Computed values

Crystal	Case	Theory	Bader charge of O (ground state) [e]	Bader charge of O (with the core hole, counting its charge) [e]
α-cristobalite SiO2(101) surface with 4.9 OCH3 groups per nm²	surface O atom (bonded to C and Si; 1.3 Å below the surface's top heavy atom; one of 4 alike)	r2SCAN on r2SCAN+rVV10 geometries	-1.40	-0.78